{"compound": "potassium manganese palladium iodide (K2MnPdI6)", "space_group": "P21/c", "method": "r²SCAN+rVV10", "density ρ [g/cm³]": 4.65, "formation energy ΔEcp relative to the most competing phases [meV atom⁻¹]": 62, "cohesive energy (E_coh) [eV atom⁻¹]": 2.79}